Computed values

clean InP(001)-(2×4) with surface heterodimers, neutral As atom on P's site, 2.77 nm² supercell
functional: RPBE//r2SCAN+rVV10
remark: r2SCAN+rVV10 missed its lab check
segregation energy from the seventh atomic layer to the top atomic layer (negative if favourable): -0.29 eV
segregation energy from the seventh atomic layer to the third atomic layer (negative if favourable): -0.10 eV
segregation energy from the seventh atomic layer to the fifth atomic layer (negative if favourable): -0.02 eV

clean InP(001)-2×4 with mixed dimers, neutral Si atom on P's site, 2.77 nm² cell
functional: r2SCAN+rVV10
remark: this method missed its lab check; a carrier lies partly on the slab's underside
segregation energy from the seventh atomic layer to the top atomic layer (negative if favourable): -0.40 eV
segregation energy from the seventh atomic layer to the third atomic layer (negative if favourable): -0.38 eV
segregation energy from the seventh atomic layer to the fifth atomic layer (negative if favourable): -0.13 eV